Calculated properties

An Ir_Al center in α-Al2O3 (charge -3, spin 1/2, about C1 symmetry, nucleus: Al with 6 O at 1.89 to 2.08 Å, 2.56 Å from the atom with the most spin) was studied in DFT-HSE06 (remark: this charge is never the stable one), where its ²⁷Al nuclear quadrupole coupling constant (NQCC) equals 3.78 MHz, its asymmetry parameter of the electric-field-gradient (EFG) tensor equals 0.48, its spin density integrated over the atom's Voronoi cell equals 0.036 electrons, its net s-electron spin within the atom's projector augmented-wave sphere equals 0.003 electrons, its spin-up minus spin-down p occupation in the atom's PAW sphere equals 0.006 electrons and its integrated d spin density inside the atomic PAW sphere equals 0.005 electrons.
An Ir_Al center in wurtzite AlN (charge +1, spin 1/2, about C1 symmetry, nucleus: Al with 4 N at 1.87 to 1.88 Å, 3.25 Å from the atom with the most spin) was studied in DD-PBE0 on HSE06 geometries (remark: the sign means little, as η is near 1), where its ²⁷Al nuclear quadrupole coupling constant (NQCC) equals 2.29 MHz.